Calculated properties

Formula & Space group & Method & Result \\
\hline
Rh3Sc2Y & P4/mmm, No. 123 & r2SCAN & plasma energy ħω_p 4.64 eV; √⟨v_F²⟩ 6.44 ×10⁵ m/s; ρ_0 × λ 15.8 ×10⁻¹⁶ Ω m²; ħω_p,min 4.43 eV; ω_p,max 5.04 eV; product of bulk resistivity and mean free path (ρ_0λ) along the optimal axis 13.1 ×10⁻¹⁶ Ω m² \\
Rh3NbTa2 & P4/mmm, No. 123 & r2SCAN & plasma energy ħω_p 7.08 eV; √⟨v_F²⟩ 6.48 ×10⁵ m/s; ρ_0 × λ 6.63 ×10⁻¹⁶ Ω m²; ħω_p,min 6.81 eV; ω_p,max 7.21 eV; product of bulk resistivity and mean free path (ρ_0λ) along the optimal axis 6.23 ×10⁻¹⁶ Ω m² \\
Zn5Ag4 & I4/mmm, No. 139 & r2SCAN & plasma energy ħω_p 8.90 eV; √⟨v_F²⟩ 13.9 ×10⁵ m/s; ρ_0 × λ 8.80 ×10⁻¹⁶ Ω m²; ħω_p,min 8.89 eV; ω_p,max 8.91 eV; product of bulk resistivity and mean free path (ρ_0λ) along the optimal axis 8.78 ×10⁻¹⁶ Ω m² \\
Ir3La8Te4S & R-3m, No. 166 & r2SCAN+rVV10 & plasma energy ħω_p 2.36 eV; √⟨v_F²⟩ 2.99 ×10⁵ m/s; ρ_0 × λ 29.0 ×10⁻¹⁶ Ω m²; ħω_p,min 2.06 eV; ω_p,max 2.86 eV; product of bulk resistivity and mean free path (ρ_0λ) along the optimal axis 21.7 ×10⁻¹⁶ Ω m² \\
In4Ga5Sn & P4/nmm & r2SCAN & plasma energy ħω_p 5.66 eV; √⟨v_F²⟩ 8.29 ×10⁵ m/s; ρ_0 × λ 13.9 ×10⁻¹⁶ Ω m²; ħω_p,min 5.58 eV; ω_p,max 5.82 eV; product of bulk resistivity and mean free path (ρ_0λ) along the optimal axis 13.3 ×10⁻¹⁶ Ω m² \\
Ti2Te & Cmcm, No. 63 & r2SCAN & plasma energy ħω_p 3.19 eV; √⟨v_F²⟩ 3.47 ×10⁵ m/s; ρ_0 × λ 18.3 ×10⁻¹⁶ Ω m²; ħω_p,min 2.85 eV; ω_p,max 3.39 eV; product of bulk resistivity and mean free path (ρ_0λ) along the optimal axis 17.6 ×10⁻¹⁶ Ω m² \\
Zn2CuTi & F-43m, No. 216 & r2SCAN & plasma energy ħω_p 4.71 eV; √⟨v_F²⟩ 5.16 ×10⁵ m/s; ρ_0 × λ 11.6 ×10⁻¹⁶ Ω m² \\
Na2Sr2Zn & I4/mmm & r2SCAN & plasma energy ħω_p 3.24 eV; √⟨v_F²⟩ 5.87 ×10⁵ m/s; ρ_0 × λ 29.6 ×10⁻¹⁶ Ω m²; ħω_p,min 3.00 eV; ω_p,max 3.69 eV; product of bulk resistivity and mean free path (ρ_0λ) along the optimal axis 23.8 ×10⁻¹⁶ Ω m² \\
NiRh2Zn8 & Immm & r2SCAN & plasma energy ħω_p 5.00 eV; √⟨v_F²⟩ 6.52 ×10⁵ m/s; ρ_0 × λ 13.5 ×10⁻¹⁶ Ω m²; ħω_p,min 3.55 eV; ω_p,max 6.13 eV; product of bulk resistivity and mean free path (ρ_0λ) along the optimal axis 9.50 ×10⁻¹⁶ Ω m² \\
Rh2Ni2Ca3As4 & P-3m1, No. 164 & r2SCAN & plasma energy ħω_p 4.23 eV; √⟨v_F²⟩ 4.46 ×10⁵ m/s; ρ_0 × λ 14.8 ×10⁻¹⁶ Ω m²; ħω_p,min 1.03 eV; ω_p,max 5.13 eV; product of bulk resistivity and mean free path (ρ_0λ) along the optimal axis 10.4 ×10⁻¹⁶ Ω m² \\
PdMg2CaBa & P4/mmm, No. 123 & r2SCAN & plasma energy ħω_p 3.45 eV; √⟨v_F²⟩ 4.91 ×10⁵ m/s; ρ_0 × λ 21.9 ×10⁻¹⁶ Ω m²; ħω_p,min 3.38 eV; ω_p,max 3.57 eV; product of bulk resistivity and mean free path (ρ_0λ) along the optimal axis 19.6 ×10⁻¹⁶ Ω m² \\
Au5Ba8Ge & I-4, No. 82 & r2SCAN & plasma energy ħω_p 1.32 eV; √⟨v_F²⟩ 1.82 ×10⁵ m/s; ρ_0 × λ 55.9 ×10⁻¹⁶ Ω m²; ħω_p,min 1.23 eV; ω_p,max 1.48 eV; product of bulk resistivity and mean free path (ρ_0λ) along the optimal axis 45.8 ×10⁻¹⁶ Ω m² \\